Calculated properties

r²SCAN+U shifted to the HSE06 gap gives CrSbF4 [#31] a long-wavelength limit of the optical refractive index n∞ of 2.08, an electronic dielectric constant of 4.32, an index of refraction at 589 nm of 3.05, an optical birefringence (λ → ∞) of 0.530, a birefringence at 589 nm of 1.580 and a direct absorption edge (α = 1 μm⁻¹) of 2.17 eV.
r²SCAN shifted to the HSE06 gap predicts that PdK2FrF5 [#127] has a long-wavelength limit of the optical refractive index n∞ of 1.56, an electronic dielectric constant of 2.45, an index of refraction at 589 nm of 1.58, an optical birefringence (λ → ∞) of 0.022, a birefringence at 589 nm of 0.024 and an Abbe number Vd of 59.
r²SCAN+rVV10 shifted to the HSE06 gap gives KAg2SbSe4 [I-42m] a long-wavelength limit of the optical refractive index n∞ of 2.69, an electronic dielectric constant of 7.26, an index of refraction at 589 nm of 3.55, an optical birefringence (λ → ∞) of 0.322, a birefringence at 589 nm of 1.022 and a direct absorption edge (α = 1 μm⁻¹) of 1.90 eV.
r²SCAN+U shifted to the HSE06 gap gives RaCuFeCmO5 [#99] a long-wavelength limit of the optical refractive index n∞ of 2.23, an electronic dielectric constant of 4.99, an index of refraction at 589 nm of 2.36, an optical birefringence (λ → ∞) of 0.245, a birefringence at 589 nm of 0.355 and a direct absorption edge (α = 1 μm⁻¹) of 2.84 eV.
r²SCAN+U shifted to the HSE06 gap gives CoNi2Li3O6 [#12] a long-wavelength limit of the optical refractive index n∞ of 2.37, an electronic dielectric constant of 5.62, an index of refraction at 589 nm of 2.72, an optical birefringence (λ → ∞) of 0.428, a birefringence at 589 nm of 0.570 and a direct absorption edge (α = 1 μm⁻¹) of 2.19 eV.
r²SCAN shifted to the HSE06 gap gives SnLa2O2S3 [#62] a long-wavelength limit of the optical refractive index n∞ of 2.37, an electronic dielectric constant of 5.62, an index of refraction at 589 nm of 2.49, an optical birefringence (λ → ∞) of 0.159, a birefringence at 589 nm of 0.208 and an Abbe number Vd of 14.
r²SCAN+rVV10 shifted to the HSE06 gap gives C3H6N8O [#14] a long-wavelength limit of the optical refractive index n∞ of 1.76, an electronic dielectric constant of 3.10, an index of refraction at 589 nm of 1.81, an optical birefringence (λ → ∞) of 0.425, a birefringence at 589 nm of 0.480 and an Abbe number Vd of 21.
r²SCAN shifted to the HSE06 gap gives Y3Mg2Sb3O14 [R-3m] a long-wavelength limit of the optical refractive index n∞ of 1.89, an electronic dielectric constant of 3.56, an index of refraction at 589 nm of 1.92, an optical birefringence (λ → ∞) of 0.014, a birefringence at 589 nm of 0.015 and an Abbe number Vd of 45.
r²SCAN+rVV10 shifted to the HSE06 gap predicts that Sr3Ba3Sb2As4 [#189] has a long-wavelength limit of the optical refractive index n∞ of 2.83, an electronic dielectric constant of 8.01, an index of refraction at 589 nm of 4.26, an optical birefringence (λ → ∞) of 0.769, a birefringence at 589 nm of 3.238 and a direct absorption edge (α = 1 μm⁻¹) of 1.69 eV.
r²SCAN+rVV10 shifted to the HSE06 gap gives Li2SrOsCl8 [P-1] a long-wavelength limit of the optical refractive index n∞ of 1.91, an electronic dielectric constant of 3.64, an index of refraction at 589 nm of 1.99, an optical birefringence (λ → ∞) of 0.133, a birefringence at 589 nm of 0.245 and a direct absorption edge (α = 1 μm⁻¹) of 2.04 eV.
r²SCAN shifted to the HSE06 gap predicts that SnRuMnTa [#216] has a long-wavelength limit of the optical refractive index n∞ of 4.48, an electronic dielectric constant of 20.1, an index of refraction at 589 nm of 5.52, a direct absorption edge (α = 1 μm⁻¹) of 1.67 eV, a calculated absorption onset energy minus bandgap of 0.91 eV and a direct absorption edge (α = 10 μm⁻¹) of 2.20 eV.
r²SCAN+rVV10 shifted to the HSE06 gap gives Ga2InYCl6 [#146] a long-wavelength limit of the optical refractive index n∞ of 2.03, an electronic dielectric constant of 4.11, an index of refraction at 589 nm of 2.11, an optical birefringence (λ → ∞) of 0.014, a birefringence at 589 nm of 0.035 and an Abbe number Vd of 16.